- A15 Ti$_{3}$Ir, biaxially strained by -3% in the (111) plane: PW91 density of states within about 0.2 eV of the Fermi energy 1.221 states/eV per atom
- tetragonal Zr$_{2}$Fe in I4/mcm, under +3.38% shear between [001] and [110]: GGA-PBEsol density of states within about 0.2 eV of the Fermi energy 1.004 states/eV per atom, elastic strain energy 1.675 meV per atom, shear stress σ$_{s}$ 0.872 GPa
- trigonal CdMn$_{3}$Te$_{4}$ in P$\bar{3}$m1: LDA+SOC (remark: doubtful) density of states within about 0.2 eV of the Fermi energy 0.355 states/eV per atom
- orthorhombic Cu$_{6}$ZnBi in Pmm2, biaxially strained by +2% in the (010) plane: GGA-PBE density of states within about 0.2 eV of the Fermi energy 0.293 states/eV per atom, elastic strain energy 2.721 meV per atom, mean biaxial stress (tension positive) 1.686 GPa
- rhombohedral Hf$_{2}$CN in R$\bar{3}$m: revTPSS density of states within about 0.2 eV of the Fermi energy 0.221 states/eV per atom, avg. Fermi velocity v$_{F}$ 9.110 10⁵ m/s
- CoNi3Al4 in Im-3m, +0.5% biaxial strain in the (001) plane: GGA-PBEsol density of states within about 0.2 eV of the Fermi energy 0.563 states/eV per atom, spin polarisation near the Fermi level -18.47 %, largest on-site spin moment 0.584 μB, elastic strain energy 0.251 meV per atom, mean biaxial stress (tension positive) 0.784 GPa
- rock-salt HfC in Fm-3m, at 3 GPa: RPBE density of states within about 0.2 eV of the Fermi energy 0.137 states/eV per atom
- trigonal Si$_{3}$CSn$_{2}$ in P3m1, at 2 GPa: GGA-PBE density of states within about 0.2 eV of the Fermi energy 0.268 states/eV per atom
- rhombohedral ordered FeTe$_{0.5}$Se$_{0.5}$ in R$\bar{3}$m: LDA (remark: doubtful) density of states within about 0.2 eV of the Fermi energy 1.215 states/eV per atom, avg. Fermi velocity v$_{F}$ 2.246 10⁵ m/s
- VS$_{2}$, 2D sheet: GGA-PBEsol density of states within about 0.2 eV of the Fermi energy 0.678 states/eV per atom, spin polarisation near the Fermi level 0.33 %, largest on-site spin moment 0.261 μB
- ScZn3C2 in P6/mmm: revPBE (remark: doubtful) density of states within about 0.2 eV of the Fermi energy 0.426 states/eV per atom
- monoclinic ordered Sn$_{0.125}$Ge$_{0.875}$ in Cm: TPSS density of states within about 0.2 eV of the Fermi energy 0.036 states/eV per atom
- monoclinic ordered Ga$_{0.25}$Al$_{0.75}$ in C2/m, biaxially strained by -3% in the (001) plane: GGA-PBE density of states within about 0.2 eV of the Fermi energy 0.397 states/eV per atom, elastic strain energy 4.678 meV per atom, mean biaxial stress (tension positive) -0.908 GPa
- hexagonal ReB2 in P63/mmc, at 4 GPa: LDA density of states within about 0.2 eV of the Fermi energy 0.207 states/eV per atom
- trigonal AlBP$_{2}$ in P$\bar{3}$m1: PBE+D4 density of states within about 0.2 eV of the Fermi energy 0.315 states/eV per atom
- cubic MgIn$_{3}$ in Pm$\bar{3}$m: GGA-PBE density of states within about 0.2 eV of the Fermi energy 0.405 states/eV per atom, avg. Fermi velocity v$_{F}$ 12.41 10⁵ m/s
- orthorhombic Hf$_{2}$TaNbN$_{4}$ in Pmm2: r²SCAN+rVV10 density of states within about 0.2 eV of the Fermi energy 0.278 states/eV per atom
- Ti3SnS8, sheet: GGA-PBEsol (remark: doubtful) density of states within about 0.2 eV of the Fermi energy 0.081 states/eV per atom
- trigonal LiCuAl$_{2}$ in P$\bar{3}$m1, in the PdCuAl$_{2}$ lattice: GGA-PBEsol density of states within about 0.2 eV of the Fermi energy 0.427 states/eV per atom, avg. Fermi velocity v$_{F}$ 9.148 10⁵ m/s
- cubic Te in Pm$\bar{3}$m, under uniaxial strain of -2% in the [110] direction: GGA-PBEsol density of states within about 0.2 eV of the Fermi energy 0.568 states/eV per atom, avg. Fermi velocity v$_{F}$ 15.52 10⁵ m/s, uniaxial stress σ (positive in tension) -0.311 GPa
- monoclinic CoIrTi$_{2}$CuAl$_{5}$ in Pm: revTPSS density of states within about 0.2 eV of the Fermi energy 0.500 states/eV per atom
- tetragonal CrB in I4$_{1}$/amd, under +6.75% shear between [110] and [001]: GGA-PBEsol density of states within about 0.2 eV of the Fermi energy 0.546 states/eV per atom, elastic strain energy 28.03 meV per atom, shear stress σ$_{s}$ 16.30 GPa
- orthorhombic AuAlH$_{4}$ in Cmmm: LDA density of states within about 0.2 eV of the Fermi energy 0.064 states/eV per atom
- rhombohedral SnSi$_{4}$CGe$_{4}$ in R3m, at 1 GPa: r²SCAN density of states within about 0.2 eV of the Fermi energy 0.098 states/eV per atom
- hexagonal Ta$_{6}$GaSn in P$\bar{6}$m2: GGA-PBE density of states within about 0.2 eV of the Fermi energy 1.190 states/eV per atom
- Hf2TiNbN4 in Pmmm, -2% biaxial strain in the (100) plane: PW91 density of states within about 0.2 eV of the Fermi energy 0.374 states/eV per atom
- HfTaTi2Si4 in Pmm2: r²SCAN density of states within about 0.2 eV of the Fermi energy 0.527 states/eV per atom
- cubic TiNbCl$_{6}$ in Fm$\bar{3}$m, at 2 GPa: WC density of states within about 0.2 eV of the Fermi energy 0.568 states/eV per atom
- orthorhombic GeH$_{4}$ in Cmcm: GGA-PBEsol density of states within about 0.2 eV of the Fermi energy 0.138 states/eV per atom
- trigonal Co$_{2}$NiIn$_{3}$ in P$\bar{3}$m1: LDA (VWN) density of states within about 0.2 eV of the Fermi energy 0.684 states/eV per atom, spin polarisation near the Fermi level -18.76 %, largest on-site spin moment 0.709 μB
- rhombohedral TiCrN$_{2}$ in R$\bar{3}$m, at 4.5 GPa: GGA-PBEsol density of states within about 0.2 eV of the Fermi energy 0.318 states/eV per atom, avg. Fermi velocity v$_{F}$ 4.897 10⁵ m/s, spin polarisation near the Fermi level -32.93 %, largest on-site spin moment 2.151 μB
- antiperovskite La$_{3}$AlC, biaxially strained by -3% in the (001) plane: GGA-PBE (remark: doubtful: the k-mesh, or the interpolation on it, may be too coarse) density of states within about 0.2 eV of the Fermi energy 0.747 states/eV per atom